First-principles data

HSE06 run on barium pyroarsenate (space group Imma, no. 74) finished: theoretical bandgap energy = 1.97 eV
SCAN run on BaCa3Al8 (space group P3m1, no. 156) finished: theoretical bandgap energy = 0.00 eV
M08-SO run on Ac4N2TeSeI2 (space group Cm, no. 8) finished: theoretical bandgap energy = 3.21 eV
HSE06 run on YScCTe (space group P63mc, no. 186), keeping the YScCSe lattice finished: theoretical bandgap energy = 0.00 eV